First-principles data

Compound & System & Method & Result \\
\hline
gas-phase formation of Sc(C$_{2}$H$_{5}$)$_{2}$Cl and Zn(C$_{2}$H$_{5}$)Cl from Sc(C$_{2}$H$_{5}$)Cl$_{2}$ and Zn(C$_{2}$H$_{5}$)$_{2}$ via ligand exchange & - & ωB97X-D3(BJ) & Sc–C internuclear separation for the new bond in the first-listed product 2.14 angstrom; Mayer bond order of the new Sc-C bond in the first product 0.97; Hirshfeld charge of Sc in the first product 0.55 e; distance between the newly bonded Zn and Cl atoms in the second product 2.11 angstrom; Zn–Cl Mayer bond order in the second product (new bond) 1.02; Zn Hirshfeld charge (product 2) 0.50 e \\
intermediate of the gas-phase ligand exchange ScCp2Cl + Al(CH3)3 → Sc(CH3)CpCl + Al(CH3)2Cp & singlet state, old and new bonds both present & ωB97X-D3(BJ) & interatomic distance R(Sc-C) for the bond cleaved during the reaction 2.48 angstrom; Mayer bond order for the scandium–carbon bond that undergoes cleavage in the reaction 1.49; interatomic distance R(Al-C) for the bond cleaved during the reaction 2.01 angstrom; Mayer bond order for the aluminum–carbon bond that undergoes cleavage in the reaction 0.78; Sc–C separation for the bond created by the reaction 2.49 angstrom; Mayer bond order of the Sc–C bond formed in the reaction 0.48 \\